Computed values

Formula, Space group, Theory, Result, lab value
Rb2NaCdF6, Fm-3m, r2SCAN+SOC, formation energy from the elements -2.5 eV atom⁻¹, -
hcp copper, -, PBEsol, single-crystal elastic constant C33 293.7 GPa; single-crystal elastic constant C44 48.58 GPa; polycrystalline transverse sound velocity 2.491 km s⁻¹; Debye temperature Θ_D from the average sound velocity 370.5 K, "Cu (Fm-3m): transverse speed of sound 2.25 km/s (torsion wave in bar), Debye temperature 340 K (approximate)"